{"formula": "gaseous MnOF2", "case": "name: difluorooxomanganese", "xc": "ωB97M-V//ωB97X-D3(BJ)", "remark": "spin-contaminated", "weight of O-centered 2p orbitals in the vertical-ionization hole orbital [%]": 75, "weight of Mn-centered 3d orbitals in the vertical-ionization hole orbital [%]": 21, "RMS radius of the vertically ionized orbital [Å]": 1.1}
{"formula": "gaseous Zn(OiPr)2", "case": "name: diisopropoxozinc", "xc": "ωB97M-V//ωB97X-D3(BJ)", "weight of O-centered 2p orbitals in the vertical-ionization hole orbital [%]": 74, "weight of C-centered 2p orbitals in the vertical-ionization hole orbital [%]": 17, "RMS radius of the vertically ionized orbital [Å]": 1.5}
{"formula": "gaseous Mn(OH)2", "case": "name: dihydroxomanganese", "xc": "ωB97M-V//ωB97X-D3(BJ)", "weight of O-centered 2p orbitals in the vertical-ionization hole orbital [%]": 56, "weight of Mn-centered 3d orbitals in the vertical-ionization hole orbital [%]": 30, "weight of Mn-centered 4s orbitals in the vertical-ionization hole orbital [%]": 11, "RMS radius of the vertically ionized orbital [Å]": 1.7}
{"formula": "gaseous AlH2(OEt)", "case": "name: ethoxodihydridoaluminium", "xc": "ωB97M-V//ωB97X-D3(BJ)", "weight of O-centered 2p orbitals in the vertical-ionization hole orbital [%]": 52, "weight of H-centered 1s orbitals in the vertical-ionization hole orbital [%]": 33, "weight of C-centered 2p orbitals in the vertical-ionization hole orbital [%]": 8, "RMS radius of the vertically ionized orbital [Å]": 1.8}
{"formula": "gaseous TeO3", "case": "name: tellurium trioxide", "xc": "ωB97M-V//ωB97X-D3(BJ)", "weight of O-centered 2p orbitals in the vertical-ionization hole orbital [%]": 97, "RMS radius of the vertically ionized orbital [Å]": 1.2}
{"formula": "gaseous BCl2(dmae)", "case": "name: dichloro(2-dimethylaminoethoxy)borane", "xc": "ωB97M-V//ωB97X-D3(BJ)", "weight of O-centered 2p orbitals in the vertical-ionization hole orbital [%]": 49, "weight of Cl-centered 3p orbitals in the vertical-ionization hole orbital [%]": 36, "weight of H-centered 1s orbitals in the vertical-ionization hole orbital [%]": 8, "RMS radius of the vertically ionized orbital [Å]": 1.9}
{"formula": "gaseous GaMe2(OEt)", "case": "name: ethoxodimethylgallium", "xc": "ωB97M-V//ωB97X-D3(BJ)", "weight of O-centered 2p orbitals in the vertical-ionization hole orbital [%]": 72, "weight of C-centered 2p orbitals in the vertical-ionization hole orbital [%]": 14, "weight of H-centered 1s orbitals in the vertical-ionization hole orbital [%]": 7, "weight of Ga-centered 4p orbitals in the vertical-ionization hole orbital [%]": 4, "RMS radius of the vertically ionized orbital [Å]": 1.4}
{"formula": "gaseous MnOBr2", "case": "name: dibromooxomanganese", "xc": "ωB97M-V//ωB97X-D3(BJ)", "remark": "spin-contaminated", "weight of O-centered 2p orbitals in the vertical-ionization hole orbital [%]": 67, "weight of Mn-centered 3d orbitals in the vertical-ionization hole orbital [%]": 25, "weight of Br-centered 4p orbitals in the vertical-ionization hole orbital [%]": 7, "RMS radius of the vertically ionized orbital [Å]": 1.4}
{"formula": "gaseous Ga(OEt)3", "case": "name: triethoxogallium", "xc": "ωB97M-V//ωB97X-D3(BJ)", "weight of O-centered 2p orbitals in the vertical-ionization hole orbital [%]": 74, "weight of C-centered 2p orbitals in the vertical-ionization hole orbital [%]": 14, "weight of H-centered 1s orbitals in the vertical-ionization hole orbital [%]": 8, "RMS radius of the vertically ionized orbital [Å]": 1.9}
{"formula": "gaseous ReO2F3", "case": "name: trifluorodioxorhenium", "xc": "ωB97M-V//ωB97X-D3(BJ)", "weight of O-centered 2p orbitals in the vertical-ionization hole orbital [%]": 97, "RMS radius of the vertically ionized orbital [Å]": 1.6}
{"formula": "gaseous Al(O)Me", "case": "name: methyloxoaluminium", "xc": "ωB97M-V//ωB97X-D3(BJ)", "weight of O-centered 2p orbitals in the vertical-ionization hole orbital [%]": 86, "weight of Al-centered 3p orbitals in the vertical-ionization hole orbital [%]": 11, "RMS radius of the vertically ionized orbital [Å]": 1.1}
{"formula": "gaseous Ge(OEt)3", "case": "name: triethoxogermanium", "xc": "ωB97M-V//ωB97X-D3(BJ)", "weight of O-centered 2p orbitals in the vertical-ionization hole orbital [%]": 39, "weight of Ge-centered 4s orbitals in the vertical-ionization hole orbital [%]": 25, "weight of Ge-centered 4p orbitals in the vertical-ionization hole orbital [%]": 24, "proportion of the orbital losing an electron on vertical ionization that is not described by the free atoms' occupied shells [%]": 4, "RMS radius of the vertically ionized orbital [Å]": 1.9}